Within transition-state theory on optB88-vdW//r2SCAN+rVV10, tetrakis(ethylmethylamido)hafnium adsorbed on methyl-functionalized amorphous SiO₂ (model of SiOCH) with 2.8 Si-CH₃/nm² and 1.4 OH/nm² (1.45 nm² supercell, gas pressure 10 Pa) (remark: not checked against measurements; one patch of a glass that a learned potential made; the slab may have a lower form) is found to have a log10 of the equilibrium site occupancy (fraction of sites) by the intact molecule at 250 °C, neglecting reactions of -3.8.